Calculated properties

We ran ωB97M-V//ωB97X-D3(BJ) on the gas-phase dissociative ionization e⁻ + SnMe3(NHMe) → SnMe3 + NHMe⁺ (rearranged) + 2 e⁻ (remark: not checked against measurements) and found that its thermochemical threshold energy at 0 K is 8.91 eV.
When the gas-phase ion-pair formation e⁻ + ZnCl2(NHMe2) → ZnCl(NHMe2)⁺ + Cl⁻ + e⁻ is calculated with PBE0-D3(BJ)//ωB97X-D3(BJ) (remark: not checked against measurements), the thermochemical threshold energy at 0 K is 6.95 eV.
We ran CCSD(T)//ωB97X-D3(BJ) on the gas-phase dissociative ionization e⁻ + RhMe(CO)2 → RhMe(CO)⁺ + CO + 2 e⁻ (remark: not checked against measurements) and found that its thermochemical threshold energy at 0 K is 9.34 eV.
When the gas-phase DEA reaction SnH3Br + e⁻ → SnH2Br + H⁻ is calculated with B2GP-PLYP-D3(BJ)//ωB97X-D3(BJ) (remark: not checked against measurements), the thermochemical threshold energy at 0 K is 2.53 eV.
We ran r2SCAN-D4//ωB97X-D3(BJ) on the gas-phase dissociative ionization e⁻ + OsO3F2 → OsO3F⁺ + F + 2 e⁻ (remark: not checked against measurements) and found that its thermochemical threshold energy at 0 K is 12.70 eV.
We ran ωB97M-V//ωB97X-D3(BJ) on the gas-phase dissociative ionization e⁻ + C2F5I → CF3CFI + F⁺ + 2 e⁻ (parent molecule: pentafluoroiodoethane) and found that its thermochemical threshold energy at 0 K is 22.33 eV.
We ran r2SCAN-D4//ωB97X-D3(BJ) on the gas-phase EI fragmentation pathway SiH3(OCH2CF3) + e⁻ → [SiH3]⁺ + OCH2CF3 + 2e⁻ (remark: not checked against measurements) and found that its thermochemical threshold energy at 0 K is 12.74 eV.
We ran r2SCAN-D4//ωB97X-D3(BJ) on ion-pair production in the gas phase (e + Mo(PF3)4 → Mo(PF3)3⁺ + PF3⁻ + e) (remark: not checked against measurements) and found that its thermochemical threshold energy at 0 K is 9.84 eV.
We ran ωB97M-V//ωB97X-D3(BJ) on the gas-phase dissociative electron attachment e⁻ + ZnH(OSiMe3) → Zn(OSiMe3)⁻ + H (remark: not checked against measurements) and found that its thermochemical threshold energy at 0 K is 1.56 eV.
When dissociative electron capture by gaseous CH2I2 to give CH2I⁻ and atomic iodine is calculated with r2SCAN-D4//ωB97X-D3(BJ) (remark: not checked against measurements), the thermochemical threshold energy at 0 K is 1.04 eV.
We ran PBE0-D3(BJ)//ωB97X-D3(BJ) on the electron-induced dipolar dissociation of gaseous HfCl2Br2 into Br⁻ and HfCl2Br⁺ (remark: not checked against measurements) and found that its thermochemical threshold energy at 0 K is 8.92 eV.
When the gas-phase dissociative electron attachment e⁻ + Sn(OtBu)3 → Sn(OtBu)2⁻ + OtBu is calculated with ωB97M-V//ωB97X-D3(BJ) (remark: not checked against measurements), the thermochemical threshold energy at 0 K is 0.78 eV.
We ran B2GP-PLYP-D3(BJ)//ωB97X-D3(BJ) on the electron-induced loss of a singly charged chlorine cation from gas-phase TaCl5(NH3) leaving neutral TaCl4(NH3) and 2 free electrons (remark: not checked against measurements) and found that its thermochemical threshold energy at 0 K is 16.74 eV.
We ran ωB97M-V//ωB97X-D3(BJ) on the gas-phase dissociative ionization e⁻ + Mo(MeCp)(NO) → Mo(NO) + MeCp⁺ + 2 e⁻ (remark: not checked against measurements; a ground state's spin is unsure; spin-contaminated) and found that its thermochemical threshold energy at 0 K is 11.59 eV.
We ran PBE0-D3(BJ)//ωB97X-D3(BJ) on the gas-phase ion-pair formation e⁻ + MoCp2Cl2 → MoCp2Cl⁺ + Cl⁻ + e⁻ (remark: not checked against measurements; a ground state's spin is unsure) and found that its thermochemical threshold energy at 0 K is 5.60 eV.
We ran B2GP-PLYP-D3(BJ)//ωB97X-D3(BJ) on the gas-phase dissociative electron attachment e⁻ + MoO2Cl2(NMe3) → MoO2Cl(NMe3)⁻ + Cl (remark: not checked against measurements; a ground state's spin is unsure) and found that its thermochemical threshold energy at 0 K is 2.69 eV.
When the gas-phase dissociative ionization e⁻ + Rh(allyl)2 → Rh(allyl) + allyl⁺ + 2 e⁻ is calculated with CCSD(T)//ωB97X-D3(BJ) (remark: not checked against measurements), the thermochemical threshold energy at 0 K is 10.73 eV.
When the gas-phase dipolar dissociation e⁻ + RhBr(CO) → RhBr⁻ + CO⁺ + e⁻ is calculated with PBE0-D3(BJ)//ωB97X-D3(BJ) (remark: not checked against measurements), the thermochemical threshold energy at 0 K is 14.43 eV.
When dissociative ionization of gas-phase VOCl3 by electron impact to give VOCl2⁺ + Cl + 2e⁻ is calculated with CCSD(T)//ωB97X-D3(BJ) (remark: not checked against measurements; some of this molecule's thresholds have a large triples correction), the thermochemical threshold energy at 0 K is 13.14 eV.
When the gas-phase dissociative electron attachment e⁻ + Hf(NMe2)2(NEtMe) → Hf(NMe2)2 + NEtMe⁻ is calculated with r2SCAN-D4//ωB97X-D3(BJ) (remark: not checked against measurements), the thermochemical threshold energy at 0 K is 3.39 eV.
When dissociative ionization of gaseous TiH3 by electron impact to give rearranged TiH2⁺, neutral H and 2 outgoing electrons is calculated with PBE0-D3(BJ)//ωB97X-D3(BJ) (remark: not checked against measurements), the thermochemical threshold energy at 0 K is 9.26 eV.
When dissociative electron capture by gaseous NHF2 to give NF2⁻ and atomic hydrogen is calculated with PBE0-D3(BJ)//ωB97X-D3(BJ) (remark: not checked against measurements), the thermochemical threshold energy at 0 K is 2.09 eV.
When the electron-induced loss of a singly charged chlorine cation from gas-phase WOCl2 leaving neutral WOCl and 2 free electrons is calculated with r2SCAN-D4//ωB97X-D3(BJ) (remark: not checked against measurements; a ground state's spin is unsure), the thermochemical threshold energy at 0 K is 17.76 eV.
When the gas-phase dissociative ionization e⁻ + Ru(PhEt)(C4H6) → Ru(C4H6) + PhEt⁺ + 2 e⁻ (PhEt: ethylbenzene, ligand: butadiene) is calculated with r2SCAN-D4//ωB97X-D3(BJ) (remark: not checked against measurements), the thermochemical threshold energy at 0 K is 11.61 eV.
When the gas-phase dissociative electron attachment e⁻ + CrBr3 → CrBr2⁻ + Br is calculated with r2SCAN-D4//ωB97X-D3(BJ) (remark: not checked against measurements), the thermochemical threshold energy at 0 K is -0.04 eV.
When the gas-phase ion-pair formation e⁻ + PH2(tBu) → PH2⁻ + tBu⁺ + e⁻ is calculated with CCSD(T)//ωB97X-D3(BJ) (remark: not checked against measurements), the thermochemical threshold energy at 0 K is 8.40 eV.
When the electron-induced loss of a singly charged hydrogen cation from gas-phase GaH2(AsH3) leaving neutral GaH(AsH3) and 2 free electrons is calculated with B2GP-PLYP-D3(BJ)//ωB97X-D3(BJ) (remark: not checked against measurements), the thermochemical threshold energy at 0 K is 15.38 eV.
We ran r2SCAN-D4//ωB97X-D3(BJ) on the gas-phase dissociative ionization e⁻ + BCl3(NMe3) → BCl3⁺ + NMe3 + 2 e⁻ (remark: not checked against measurements) and found that its thermochemical threshold energy at 0 K is 12.36 eV.
We ran r2SCAN-D4//ωB97X-D3(BJ) on the gas-phase dissociative ionization e⁻ + SnCl2(OtBu) → SnCl(OtBu) + Cl⁺ + 2 e⁻ (remark: not checked against measurements) and found that its thermochemical threshold energy at 0 K is 15.09 eV.
When gas-phase formation of the bare Cu⁺ ion via e⁻ + Cu(CO) → Cu⁺ + CO + 2e⁻ is calculated with r2SCAN-D4//ωB97X-D3(BJ) (remark: not checked against measurements), the thermochemical threshold energy at 0 K is 9.22 eV.
When the gas-phase DEA reaction GeHF2 + e⁻ → GeHF + F⁻ is calculated with r2SCAN-D4//ωB97X-D3(BJ) (remark: not checked against measurements), the thermochemical threshold energy at 0 K is 0.76 eV.
When the electron-induced loss of a singly charged oxygen cation from gas-phase ZrO(OH) leaving neutral Zr(OH) and 2 free electrons is calculated with r2SCAN-D4//ωB97X-D3(BJ) (remark: not checked against measurements), the thermochemical threshold energy at 0 K is 21.63 eV.